First-principles data

PBEsol run on AmOCl (P4/nmm), (100) surface, 5.9 Å film (remark: doubtful) finished: work function = 4.0 eV
PBEsol run on Heusler TaNi₂Al, (110) facet, 10.5 Å slab finished: work function = 4.5 eV
mBEEF run on orthorhombic Al1 Ge1 Sc1 (Cmcm, no. 63), (100) facet, 9.8 Å slab finished: work function = 4.0 eV
r²SCAN+rVV10+SOC run on hexagonal Ag1 In3 Pt2 Y3 (P6̄2m, no. 189), (101̄0) facet, 20.0 Å slab finished: work function = 3.6 eV
PBEsol run on tetragonal Mg5 Zr4 (I4/mmm, no. 139), (101) facet, 7.6 Å slab finished: work function = 3.7 eV
HSE06 run on monoclinic Ca2 Pd6 Sb1 (C2/m, no. 12), (100) facet, 9.5 Å slab finished: work function = 3.8 eV
PBEsol run on YTaN2 (R-3m), (10-10) surface, 4.6 Å film finished: work function = 3.6 eV
r2SCAN run on cubic Al1 Cu1 Ni1 Zn1 (F4̄3m, no. 216), (110) facet, 8.2 Å slab finished: work function = 4.8 eV
HSE12 run on tetragonal Ge1 La1 Pd2 Sb1 (P4/nmm, no. 129), (110) facet, 4.5 Å slab finished: work function = 4.3 eV
PBEsol run on monoclinic In1 La3 Sn3 (C2/m, no. 12), (001) facet, 14.7 Å slab finished: work function = 3.1 eV
PBEsol run on tetragonal Ni1 Sc3 Zn2 (P4/mmm, no. 123), (110) facet, 4.6 Å slab finished: work function = 3.5 eV
r²SCAN+SOC run on monoclinic Mo1 V10 (C2/m, no. 12), (001) facet, 11.2 Å slab finished: work function = 3.9 eV